First-principles data

crystal & space group & case & method & result \\
\hline
Sb$_{14}$B$_{19}$N$_{19}$Te$_{14}$S$_7$ & P3 & - & r²SCAN+rVV10 & volumetric mass density 4.78 g/cm³; formation energy ΔE$_{cp}$ relative to the most competing phases 39 meV atom⁻¹; cohesion energy 4.99 eV per atom \\
LaHf$_4$Mo$_2$ & C2/m & - & DFT (r2SCAN) & volumetric mass density 11.33 g/cm³; formation energy ΔE$_{cp}$ relative to the most competing phases 69 meV atom⁻¹; cohesion energy 5.81 eV per atom; DOS at the Fermi level 0.93 per eV per atom \\
NaSc2Ti2VN6 & P-3m1 & - & DFT-PBEsol & E$_f$ -1.59 eV per atom \\
CsRbKAuPb$_3$Sn & Pc & (010) surface plane & DFT (r2SCAN) & E$_{surf}$ 0.35 J/m^2 \\